[r²SCAN+rVV10] hexagonal TaAs(11-20) surface [P-6m2, hexagonal]: work function Φ = 4.4 eV
[r2SCAN] orthorhombic CaRu2B2 [Fddd, orthorhombic]: E_form = -0.4 eV/atom